{"formula": "corundum (Al2O3)", "case": "complex formed by a Ge atom occupying an Al lattice site and a Zr atom occupying an Al lattice site, charge +1, spin 1/2, about C3 symmetry, nucleus: O with 4 Al at 1.86 to 1.98 Å, 4.89 Å from the atom with the most spin, mean of 3 alike", "xc": "DD-PBE0 on HSE06 geometries", "remark": "this charge is never the stable one", "¹⁷O isotropic hyperfine coupling constant [MHz]": -3.31, "A_dip(¹⁷O) (A∥ = A_iso + 2A_dip) [MHz]": -0.83, "eQV_zz/h at the ¹⁷O nucleus [MHz]": 2.91, "N↑ − N↓ in the atom's Voronoi cell [electrons]": 0.004}
{"formula": "o-HfO2", "sg": "Pca2_1", "case": "complex formed by a F atom occupying an O lattice site and a Sr atom occupying a Hf lattice site, charge 0, spin 1/2, on the O site with 3 Hf at a mean 2.10 Å, about C1 symmetry, nucleus: O with 1 O at 2.07 Å and 4 Hf at 2.17 to 2.33 Å, 2.07 Å from the atom with the most spin", "xc": "DD-PBE0 on HSE06 geometries", "remark": "this charge is never the stable one; the electron may be partly the host's own", "¹⁷O isotropic hyperfine coupling constant [MHz]": -73.6, "A_dip(¹⁷O) (A∥ = A_iso + 2A_dip) [MHz]": -59.3, "eQV_zz/h at the ¹⁷O nucleus [MHz]": -5.52, "N↑ − N↓ in the atom's Voronoi cell [electrons]": 0.359}
{"formula": "monoclinic ZrO2", "sg": "P2_1/c", "case": "complex formed by a La atom occupying a Zr lattice site and a Ti atom occupying a Zr lattice site, charge 0, spin 1/2, about C1 symmetry, nucleus: O with 1 Ti at 1.89 Å, 1 Zr at 2.14 Å, 1 O at 2.16 Å and 1 La at 2.50 Å, 2.16 Å from the atom with the most spin", "xc": "r2SCAN on HSE06 geometries", "remark": "a lower, rearranged state exists; in a test radical the isotropic part was over 25% off the all-electron value", "¹⁷O isotropic hyperfine coupling constant [MHz]": -67.0, "A_dip(¹⁷O) (A∥ = A_iso + 2A_dip) [MHz]": -52.5}